Sc₃Hf₂NbN₆ (C2/m) by BEEF-vdW → density of states N(E) averaged over approximately EF ± 0.4 eV 0.304 states/eV per atom
NiSe (P-3m1), neutral Ni vacancy, 36-atom cell, Ni-rich by LDA (remark: doubtful: it includes the strain energy of another functional's geometry) → energy of formation 0.98 eV